## TiRuGa (I4mm, no. 107)
r2SCAN results
E_f: -0.59 eV per atom

## BaFe2Se3 (Pmc21)
r2SCAN+rVV10 results
density of states effective mass for electrons: 15 m₀
effective conduction band density of states (300 K): 1.5e+21 cm⁻³
energy difference from the first conduction band to the next with the same spin: 0.00 eV
effective mass (holes): 5.8 m₀
density-of-states mass m_d* for holes: 6.9 m₀
VB effective density of states at room temperature: 4.6e+20 cm⁻³

## V2O3F3 (C2, no. 5)
r2SCAN+U results
energy separation to the next valence band of the same spin: 0.00 eV

## K2Sc2PuS6 (C2/m, no. 12)
r2SCAN+rVV10 results
K 3p orbital occupancy per atom: 6.0
potassium 3p band centre (filled states only, valence band top at zero): -13.32 eV
Sc 3d orbital occupancy per atom: 1.6
Pu 6d orbital occupancy per atom: 2.5
Pu 5f orbital occupancy per atom: 5.0
plutonium 5f band centre (filled states only, valence band top at zero): -1.33 eV